DFT results

1. Sr4BrCl7 (Pm): TM mixing enthalpy with respect to Pnma SrBr2 and Pnma SrCl2 5.910 meV/atom